migration of Mo along a Σ3 [1-10](112) symmetric tilt grain boundary in fcc-Rh was studied in DFT-r2SCAN (remark: this method missed its lab check), where its Em of the Mo–vacancy complex on Rh sites, ∥ [1-10] equals 1.24 eV, its Em of the Mo–vacancy complex on Rh sites, ∥ [11-1] equals 1.36 eV, its Em^[1-10] (Mo interstitial/interstitialcy) equals 0.80 eV and its Em^[11-1] (Mo interstitial/interstitialcy) equals 0.85 eV.